Computed values

According to ωB97M-V//ωB97X-D3(BJ), the gas-phase dissociation Mo(acac)⁺ → Mo + acac⁺ (rearranged) (acac: acetylacetonato) (remark: not checked against measurements) has a 0 K dissociation energy of 6.11 eV.
According to DD-PBE0 on HSE06 geometries, Ru(Hf) in monoclinic hafnium oxide (charge +2, spin 1, about C1 symmetry, nucleus: Ru with 7 O at 1.85 to 2.13 Å, part of the defect and with the most spin) (remark: transition-metal guests' couplings missed their lab check; the orbital term is left out, and may be large) has a one third of the trace of the ¹⁰¹Ru hyperfine tensor of 65.3 MHz and a ¹⁰¹Ru anisotropic hyperfine constant b (A∥ = a + 2b) of -8.98 MHz.
At the DFT-r2SCAN level, the O(i)-O(i) complex in alpha-alumina (charge 0, C2 symmetry, atom: one of the defect's two O, with 1 O and 2 Al as neighbours) (remark: the structure may be metastable in r2SCAN) shows a highest local vibrational mode (LVM) frequency with only this atom allowed to move of 981 1/cm, an Einstein-oscillator wavenumber ν̃_E for one atom vibrating along its second-stiffest axis in an otherwise rigid lattice of 690 1/cm and a ν̃_E (softest axis, all other atoms fixed) of 336 1/cm.
According to r2SCAN+rVV10 with PBEsol's Born charges and ε∞, rutile TiO2 with 1 Ti replaced by La and 1 by V in a supercell of 8 formula units (lowest arrangement found, stress-free, space group P1, the ideal rutile cell's axes a ≤ b, single domain at 0 K and fixed strain) (remark: this method missed its lab check; the rutile cell is partly reconstructed; the cell is polar, so this may be a frozen ferroelectric's response; undoped rutile TiO2 comes out much too soft) has an orientationally averaged static dielectric constant of 34.7, an a-axis static dielectric constant of 33.3, a static permittivity in the b direction of 34.3 and a c-axis static κ of 36.4.